formula, symmetry, functional, calculated E_gap [eV]
CaMgSnCl₆, No. 163, DFT-HSE06, 4.43